rutile titanium(IV) oxide (P42/mnm), phosphorus incorporated on the oxygen sublattice by hybrid DFT (HSE06) (remark: this charge state isn't settled) -> distance from the P atom to its nearest neighbour, Ti (charge -1) 2.32 Å, displacement of the P atom from the lattice site (charge -1) 0.62 Å